First-principles data

At the r2SCAN meta-GGA level, ditungsten boride (W₂B) (I4/mcm, No. 140) shows a B_0 of 349 GPa.

According to r2SCAN+U shifted to the HSE06 gap, MgWF₆ (R-3, No. 148) has a theoretical E_onset − E_g of 0.09 eV, a photon energy at which the direct absorption coefficient reaches 10 μm⁻¹ of 6.18 eV, a direct-transition absorption coefficient α(589 nm) of 0.00 per μm and a limiting efficiency of a 0.5-micrometre-thick solar cell based on the direct absorption spectrum of 1.7 %.

According to r2SCAN meta-GGA, Sc₃GeN₂ (P6₃/mmc, No. 194) has an average volume per atom of 14.0 Å^3/atom.

At the r2SCAN meta-GGA level, NaYCd₂O₄ (I4/mmm, No. 139) shows a m_e* in the ab plane of 0.24 m_0 and an electron effective mass m_e* along the c direction of 0.22 m_0.

At the r2SCAN meta-GGA level, Pd₅GeAs (P4/mmm, No. 123) shows an absorptive part ε_2 of the interband dielectric function averaged from 800 to 2500 nm of 35.

At the r2SCAN meta-GGA level, CaNi₂Zn₅ (Immm, No. 71) shows a bare Drude plasma energy of 5.58 eV, an unscreened plasma energy (minimum over polarisation directions) of 5.35 eV, a lowest bulk plasmon energy of 11.47 eV, a plasmonic quality factor −ε_1/ε_2 at 633 nm of 0.95, a solar energy absorption of an opaque layer of 27 % and a visible light transmission (VLT) through a 10 nm film of 31 %.

According to r2SCAN+rVV10, RbSbTe2 (R-3m) has a basal-plane hole effective mass of 0.65 m_0 and an effective mass of holes in the c direction of 12 m_0.

According to r2SCAN meta-GGA, Nb2MnFe3 (P63/mmc) has a density of states at the Fermi level of 0.76 per eV per atom.

According to r2SCAN+rVV10, Ba3Al2Se6 (C2/c) has a C46 of -1.6 GPa.

According to r2SCAN meta-GGA, La₂Au₃Al₄Si₂ (Cmmm, No. 65) has a σ_abs/V for a small spherical nanoparticle in water at λ = 400–700 nm of 17 μm²/μm³ and a σ_abs/V for a small spherical nanoparticle in water at λ = 700–1350 nm of 6.3 μm²/μm³.

According to r2SCAN meta-GGA, Sr₂AgGa₃ (Fmmm, No. 69) has a ρλ along the worst axis of 47.2 ×10⁻¹⁶ Ω m².

At the r2SCAN meta-GGA level, LaZnSi₂ (I4₁/amd, No. 141) shows an average QTAIM charge of La of 1.41 e, an average QTAIM charge of Zn of 0.05 e and an average QTAIM charge of Si of -0.73 e.